Computed values

non-crystalline In-Ga oxide of metal composition In:Ga = 1:2, O atom (bonded to 2 In and 2 Ga; 2.81 Å from the defect) at an O vacancy (charge 0; the missing O was bonded to 2 In and 1 Ga; nearest metals Ga at 1.5 Å, In at 1.8 Å, In at 2.3 Å, Ga at 3.4 Å and Ga at 3.4 Å) by LAK on r2SCAN geometries (remark: such values missed their lab check; a learned potential made the glass) → ¹⁷O quadrupolar coupling constant C_Q 5.15 MHz
amorphous InGaZnO$_{4}$ generated with a cooling rate of 270 K/ps, O atom (bonded to 1 In and 2 Zn; 3.03 Å from the defect) at interstitial H (charge -1; as a hydroxyl; nearest metals In at 2.4 Å, In at 2.6 Å, Zn at 2.6 Å, Zn at 2.8 Å and Ga at 2.9 Å) by HSE06 on r2SCAN geometries (remark: such values missed their lab check; a learned potential made the glass; it may ionize in a larger cell; metals trap two of the electrons, and in HSE06 such forms are almost never as stable as charge +1; includes a lasting rearrangement of the glass) → ¹⁷O quadrupolar coupling constant C_Q 5.31 MHz
non-crystalline In-Zn oxide of metal composition In:Zn = 1:5, O atom (bonded to 1 In and 3 Zn at 1.93 to 2.23 Å), melt-quench model no. 4, without defects by LAK on r2SCAN geometries (remark: such values missed their lab check; a learned potential made the glass; the sign means little, as η is near 1) → ¹⁷O quadrupolar coupling constant C_Q 2.30 MHz
In$_{2}$O$_{3}$ in the amorphous phase, O atom (of a hydroxyl; neighbours In at 2.23 Å (which has 5 O), In at 2.31 Å (5 O), In at 2.38 Å (5 O); H at 0.980 Å; 0.98 Å from the defect) at interstitial H (charge +1; as a hydroxyl; nearest metals In at 2.6 Å, In at 2.7 Å, In at 2.8 Å, In at 2.9 Å and In at 2.9 Å) by r²SCAN (remark: such values missed their lab check; a learned potential made the glass) → ¹⁷O quadrupolar coupling constant C_Q -5.79 MHz, EFG tensor asymmetry 0.53
non-crystalline In-Ga oxide of metal composition In:Ga = 1:1, O atom (bonded to 4 In at 2.11 to 2.33 Å), melt-quench model no. 8, without defects by r2SCAN with semicore states (remark: such values missed their lab check; a learned potential made the glass) → ¹⁷O quadrupolar coupling constant C_Q -1.60 MHz
amorphous In-Ga-Zn oxide (In:Ga:Zn = 5:1:6), O atom (bonded to 1 In and 3 Zn; 3.46 Å from the defect) at an O vacancy with one H 3.7 Å away (charge -1; as H on metal; the missing O was bonded to 2 In and 2 Zn; the metals nearest to the vacant site are Zn at 1.8 Å, In at 2.0 Å, Zn at 2.3 Å, In at 2.7 Å and In at 3.4 Å) by LAK on r2SCAN geometries (remark: such values missed their lab check; a learned potential made the glass; it may ionize in a larger cell; metals trap two of the electrons, and in HSE06 such forms are almost never as stable as charge +1) → ¹⁷O quadrupolar coupling constant C_Q 2.87 MHz
amorphous In-Ga-Zn-O (In:Ga:Zn = 2:3:1), O atom (bonded to 2 In and 2 Zn; 3.50 Å from the defect) at an O vacancy with one H 3.4 Å away (charge -1; as H on metal; the missing O was bonded to 2 In, 1 Ga and 1 Zn; the metals nearest to the vacant site are In at 1.5 Å, In at 1.8 Å, In at 2.6 Å, In at 2.8 Å and Ga at 3.4 Å) by LAK on r2SCAN geometries (remark: such values missed their lab check; a learned potential made the glass; metals trap two of the electrons, and in HSE06 such forms are almost never as stable as charge +1; the sign means little, as η is near 1) → ¹⁷O quadrupolar coupling constant C_Q 1.19 MHz
amorphous Ga-Zn oxide (Ga:Zn = 1:2), O atom (bonded to 2 Ga and 1 Zn; 3.89 Å from the defect) at interstitial H (charge -1; as a hydroxyl; nearest metals Zn at 2.4 Å, Ga at 2.6 Å, Zn at 2.6 Å, Ga at 2.6 Å and Zn at 3.0 Å) by r²SCAN (remark: such values missed their lab check; a learned potential made the glass; metals trap two of the electrons, and in HSE06 such forms are almost never as stable as charge +1) → ¹⁷O quadrupolar coupling constant C_Q 4.92 MHz, EFG tensor asymmetry 0.34